Calculated properties

Task: estimate the vdW-DF2 result for Mg3Pt2 [P-3m1, no. 164].
Answer: lowest Γ-point phonon frequency excluding acoustic modes (imaginary reported as negative) 71.84 cm-1

Q: What does GFN1-xTB (tight binding) give for Pb5Se4Te [P-6m2, no. 187]?
A: The lowest Γ-point phonon frequency excluding acoustic modes (imaginary reported as negative) is -38.59 cm-1.

Q: What does rVV10 give for C13H16Ru [P-1, no. 2] (P = 4 GPa)?
A: The lowest Γ-point phonon frequency excluding acoustic modes (imaginary reported as negative) is 60.03 cm-1.

Task: estimate the MACE-MPA-0 (machine-learned potential) result for BaAl2ZrO6 [I-42m].
Answer: lowest Γ-point phonon frequency excluding acoustic modes (imaginary reported as negative) -241.2 cm-1